Calculated properties

* hydroxylated wurtzite ZnO(0001) surface with 5.6 OH per nm² in bridge sites, I atom (in I3Sn; bonded to Sn) of the adsorbed product of the step O-H* + SnI4 → O-SnI3* + HI, adsorption density 0.92 nm⁻²: PBEsol ΔSCF on r2SCAN+rVV10 geometries (remark: not checked against measurements; the slab has an unscreened polarization field; the product may have lower forms; less sure, as electrons probably drifted into a level that the hole pulls down) I 3d5/2 binding energy shift relative to I bonded to Sn in gas-phase SnI4 -3.02 eV
* GaN in P6_3mc, No. 186, Ga PKA, wurtzite, coordinated by 4 N, 192-atom supercell at 0 K, recoil direction about 3° from [10-10] and 59° from the direction to a bonded neighbor, impact parameter 0.6 Å with the N atom 3.7 Å ahead, single trajectory at a recoil energy of 51.4 eV: r2SCAN molecular dynamics excess potential energy over the defect-free crystal at t = 57.77 fs 33.16 eV, excess potential energy over the defect-free crystal at t = 87.71 fs 37.09 eV, excess potential energy over the defect-free crystal at t = 129.51 fs 38.56 eV, excess potential energy over the defect-free crystal at t = 195.94 fs 29.29 eV, excess potential energy over the defect-free crystal at t = 291.35 fs 29.05 eV, excess potential energy over the defect-free crystal at t = 434.03 fs 26.75 eV
* Rh in Fm-3m, No. 225, Sn impurity on the (111) surface, unreconstructed (332) vicinal face, close-packed B ledges with triangular microfacets, 12.3 Å terraces, Sn(ad) in an hcp hollow on the terrace, one per 8.0 Å of ledge: PBEsol (remark: converged only to about 0.04 eV) WF shift vs. the pristine surface -0.18 eV
* zinc-blende GaAs in F-43m, No. 216, As_i defect, total magnetic moment 0 μB for q = +1 and 1 μB for q = 0, metastable configuration at q = +1: HISS + one-dimensional multiphonon theory with HSE06 coupling (remark: such values missed their lab check badly, and real capture can be far faster) direct multiphonon hole capture cross-section at 300 K, charge state 0 1.4e-17 cm²
* reaction of Sn(CH3)2(NH2)2 with NH3 to form Sn(CH3)(NH2)3 and CH4 in the gas phase: transition-state theory with Eckart tunneling on r2SCAN-D4//ωB97X-D3(BJ) (remark: the same calculation in ωB97M-V missed its lab check on rates) log10 of the high-pressure-limit rate constant (cm³ molecule⁻¹ s⁻¹) at 100 °C -32.8, log10 of the high-pressure-limit rate constant (cm³ molecule⁻¹ s⁻¹) at 200 °C -28.9, log10 of the high-pressure-limit rate constant (cm³ molecule⁻¹ s⁻¹) at 300 °C -26.1, log10 of the high-pressure-limit rate constant (cm³ molecule⁻¹ s⁻¹) at 400 °C -24.2
* gaseous Mo(EtCp)H2, name: (ethylcyclopentadienyl)dihydridomolybdenum: CCSD(T)//ωB97X-D3(BJ) (remark: not checked against measurements) vertical ionization energy 7.60 eV, ionization energy (adiabatic, cation rearranged) 6.43 eV, vertical electron affinity 0.79 eV
* HfZrO4 in Pc, No. 7, Rh_Hf defect, polar orthorhombic phase, Hf and Zr in alternate (001) planes, charge +1, spin 1, about C1 symmetry, nucleus: Zr with 7 O at 2.06 to 2.28 Å, 3.64 Å from the atom with the most spin: r2SCAN on HSE06 geometries Voronoi atomic spin population ρ 0.005 electrons
* an O vacancy near the interface of orthorhombic Hf0.5Zr0.5O2(100) on amorphous SiO2, 1.8 Å into the orthorhombic Hf0.5Zr0.5O2 from interface 1, total charge +2, reaction: H in the O vacancy + H on a nearby anion → the vacancy + H2: HSE06 + transition-state theory with a kT/h prefactor (remark: one path at one site in one model; the vacancy has moved by the end; may include a change elsewhere in the stack; not checked against measurements) zero-point-corrected log10 of the reverse reaction rate in s⁻¹ at 125 °C -28.0, zero-point-corrected log10 of the reverse reaction rate in s⁻¹ at 400 °C -11.1
* monoclinic ZrO2 in P21/c, C on O's site next to Ga on Zr's site, charge -3, on the O site with 4 Zr at 2.15 to 2.27 Å, atom: C with 1 Ga at 1.95 Å and 3 Zr at 2.18 to 2.21 Å, part of the defect: r2SCAN ΔSCF (remark: such values missed their lab check) initial-state component of the C 1s XPS chemical shift, referenced to the carbon interstitial in the +4 charge state -10.12 eV
* zb-AlN:Zn,Sn with Zn on 12.5% and Sn on 12.5% of cation sites, cell and ions relaxed to zero stress, single Al36Zn6Sn6N48 SQS cell: r2SCAN+rVV10 effective coordination number of N 3.9, mean bond length around N 1.922 angstrom
* low quartz SiO2(10-10) with 7.6 vicinal silanols per square nanometre, etch step (*O)SiF3 + HF(g) + NH3(g) → *OH + NH3(g) + SiF4(g) (HF breaking the last Si-O back bond, with NH3 as the proton's relay; once the site has reacted with 2 HF), lateral cell size: 1.31 nm²: HSE06-D3(BJ)//r2SCAN+rVV10 with a CCSD(T) cluster correction (remark: not checked against measurements) reaction energy ΔEr (free reactants → free products) -0.06 eV, energy of reaction from infinitely separated reactants to surface-bound products prior to desorption -1.01 eV
* monolayer of AlGaTe3 adopting the α-In2Se3 structure, layer sequence Te–Ga–Te–Al–Te from top to bottom, reversed form, fourfold metal above, in the cell of the polar form with fourfold metal below: PBEsol (remark: not checked against measurements; the polar form is unstable) voltage of the top-side vacuum with respect to the bottom-side vacuum 1.148 V
* monoclinic Ga2O3, V_Ga-Mg_Ga associate, on Ga bonded to 4 O at 1.84 Å on average and Ga bonded to 6 O at 2.00 Å on average, magnetization 2 μB per cell at charge -2 and 1 μB per cell at charge -3, not the lowest-energy form at charge -2: r2SCAN + one-dimensional multiphonon theory with HSE06 coupling (remark: the pair isn't bound at some charges; an unsure charge correction; its two charges lie on unlike sites; from an extrapolated curve; other routes probably dominate; depends on where the coupling is taken; such values missed their lab check badly, and real capture can be far faster) σn(T = 300 K) for direct multiphonon capture of an electron at a defect of charge -2 2.1e-24 cm²
* the reaction Al(C2H5)(acac)* → Al(C2H5)* + acac* on Al/Cu-terminated θ-CuAl2(101), acac: acetylacetonate: optB88-vdW//rev-vdW-DF2 (remark: the same calculation in rev-vdW-DF2 missed its lab check) activation energy from the adsorbed reactant 1.41 eV
* AlN(0001) surface with OH on 75 % of the outermost Al atoms and H2O on the remaining 25 %, recoil ejection of Al(OH) from the surface, 12.62 eV center-of-mass recoil of Al(OH) along the outward normal, with its Al atom 2.28 Å below the highest atom and 3 Al-N bonds to the substrate, cell area 1.00 nm², T = 0 K, one trajectory: r2SCAN molecular dynamics (remark: may be off, as the trajectory didn't conserve energy well) force on the Al(OH) group directed back towards the surface at 7.32 fs 5.34 eV/Å, force on the Al(OH) group directed back towards the surface at 15.16 fs 6.75 eV/Å, force on the Al(OH) group directed back towards the surface at 24.03 fs 6.19 eV/Å, force on the Al(OH) group directed back towards the surface at 37.53 fs 4.49 eV/Å, force on the Al(OH) group directed back towards the surface at 58.53 fs 1.08 eV/Å, force on the Al(OH) group directed back towards the surface at 87.03 fs 0.51 eV/Å
* HfO2(001) (monoclinic, clean surface), ordered monolayer of the phosphonic acid C7H9O3P (R-PO(OH)2 → RPO3H* + H*, R = benzyl, H* on a surface anion), Γ = 2.53 molecules nm⁻², 2/cell: rev-vdW-DF2 (remark: this kind of calculation missed its lab check; protons moved, so the layer isn't quite the equation's product; includes a rearrangement of the surface) film thickness from the topmost atom of the uncoated substrate to the topmost atom of the monolayer, ignoring hydrogen 4.5 angstrom
* clean anatase TiO2(101), surface O atom (bonded to 3 Ti, and to Ta of the adsorbate; 0.5 Å below the adsorbate-free surface's top heavy atom) beside the adsorbed product of the step Ta(NMe2)5 → Ta(NMe2)4* + NMe2*, adsorption density 0.86 nm⁻²: HSE06 ΔSCF on r2SCAN+rVV10 geometries (remark: its lab check passed, but had no case like this; the product may have lower forms) binding energy Eb of the oxygen 1s level with respect to the vacuum level of the surface without adsorbates (calibrated to one measured line) 535.97 eV, O 1s CLS relative to the substrate component 0.32 eV
* elementary step cyclo[C(CH)CCCHCH(O)]* + O* -> cyclo[C(CH)CCCCH(O)]* + OH* on the Ir(100) surface: RPBE//rev-vdW-DF2 (remark: not checked against measurements) ΔrE for separately adsorbed species 0.41 eV
* Ni3Si in Pm-3m, No. 221, W diffusing by the vacancy mechanism, substitutional on the Ni site, paired with a Ni vacancy, chemical potentials limited by the elemental phases or spontaneous vacancy formation, competing compounds neglected: r2SCAN (remark: this method missed its lab check; an upper bound; diffusion in real samples may be far faster) Ni-rich activation energy for diffusion via equilibrium vacancies 2.33 eV, Si-rich activation energy for diffusion via equilibrium vacancies 1.75 eV
* a-In-Ga-O (cation ratio In:Ga = 2:1), Ga atom (bonded to 5 O; 3.99 Å from the defect) at an O vacancy (charge 0; the missing O was bonded to 4 In; nearest metals In at 1.6 Å, In at 2.2 Å, In at 2.2 Å, In at 2.6 Å and In at 3.6 Å): r2SCAN (remark: such values missed their lab check; a learned potential made the glass) gallium-71 quadrupolar coupling C_Q -28.1 MHz, quadrupolar asymmetry 0.22
* interstitial H near the interface of pseudomorphic Al0.5Ga0.5N on GaN(0001), 6.3 Å into the Al0.5Ga0.5N from interface 1, the Ga face, (0001), of GaN against Al0.5Ga0.5N, bonded to 1 Ga + 1 N at charge +1, bonded to 1 Al + 2 Ga at charge -1: TASK (remark: one site in one model; shallow levels aren't counted; its depth differs with its charge) stable charge state q at EF = EV (GaN) 1 e, stable charge q at the GaN conduction-band edge Fermi level position -1 e
* decomposition of SiCl4* to SiCl3* + Cl* over silicon-terminated tetragonal WSi2(112) with preadsorbed nitrogen (7.2 atoms/nm²), periodic surface cell of 1.24 square nanometres: r2SCAN+rVV10//rev-vdW-DF2 (remark: the same calculation in rev-vdW-DF2 missed its lab check on clean surfaces' barriers; the barrier may be too high, as the path starts above the reactants' lowest state; the saddle has no imaginary mode on a rigid slab; the surface itself rearranges; the layer rearranges into a higher form than its reference, and a lower one may exist; the clean surface's value is doubtful) difference in gas-referenced transition-state energy between the covered and clean surfaces (covered − clean) 0.87 eV
* NiSi2 in Fm-3m, No. 225, Ag_Si defect: PBEsol on r2SCAN geometries (remark: not checked against measurements) defect formation energy of dissolved Ag, chemical potentials fixed by bulk Ag and bulk Si 0.40 eV
* sphalerite ZnSe, Ge_Se defect: DD-RSH-CAM d_min(Ge–Se), q = +4 2.54 angstrom, off-centre displacement of the Ge atom at charge +4 1.98 angstrom